Compound & Symmetry & Theory & Result \\
\hline
BaMoO$_4$ & I4$_1$/amd & DFT-r2SCAN & distance between the nearest molybdenum and oxygen atoms 1.77 angstrom; distance between the nearest barium and oxygen atoms 2.71 angstrom \\
Au$_2$P$_3$ & C2/m & DFT-r2SCAN & closest P–P contact distance 2.21 angstrom; distance between the nearest gold and phosphorus atoms 2.34 angstrom \\
LiAl$_2$(OH)$_6$Cl & P6$_3$/mcm & r²SCAN+rVV10 & distance between the nearest oxygen and hydrogen atoms 0.97 angstrom; distance between the nearest aluminum and oxygen atoms 1.89 angstrom; distance between the nearest lithium and oxygen atoms 2.10 angstrom; distance between the nearest hydrogen and chlorine atoms 2.29 angstrom \\
GdAlO$_3$ & Imma & DFT-r2SCAN & distance between the nearest aluminum and oxygen atoms 1.89 angstrom; distance between the nearest gadolinium and oxygen atoms 2.28 angstrom \\
SnB2S4 & Cccm & DFT-r2SCAN & distance between the nearest boron and sulfur atoms 1.92 angstrom; distance between the nearest tin and sulfur atoms 3.02 angstrom \\
AgIn5Se8 & P-42m & r²SCAN+rVV10 & distance between the nearest indium and selenium atoms 2.56 angstrom; distance between the nearest silver and selenium atoms 2.64 angstrom \\
perovskite RbMnF3 & Pm-3m & r²SCAN+U & distance between the nearest manganese and fluorine atoms 2.12 angstrom; distance between the nearest rubidium and fluorine atoms 3.00 angstrom \\
K2BaCr2O8 & R-3m & DFT-r2SCAN & distance between the nearest chromium and oxygen atoms 1.64 angstrom; distance between the nearest barium and oxygen atoms 2.73 angstrom; distance between the nearest potassium and oxygen atoms 2.78 angstrom \\
Ag2MnTeO6 & R3 & r²SCAN+U & distance between the nearest manganese and oxygen atoms 1.91 angstrom; distance between the nearest tellurium and oxygen atoms 1.93 angstrom; distance between the nearest silver and oxygen atoms 2.36 angstrom \\
BiAsO4 & I41/a & DFT-r2SCAN & distance between the nearest arsenic and oxygen atoms 1.70 angstrom; distance between the nearest bismuth and oxygen atoms 2.42 angstrom \\
BaAlSi$_5$O$_2$N$_7$ & P1 & DFT-r2SCAN & distance between the nearest silicon and oxygen atoms 1.62 angstrom; distance between the nearest silicon and nitrogen atoms 1.68 angstrom; distance between the nearest aluminum and oxygen atoms 1.77 angstrom; distance between the nearest barium and nitrogen atoms 2.73 angstrom \\
SrIrTeO6 & P312 & DFT-r2SCAN & distance between the nearest tellurium and oxygen atoms 1.95 angstrom; distance between the nearest iridium and oxygen atoms 2.00 angstrom; distance between the nearest strontium and oxygen atoms 2.53 angstrom \\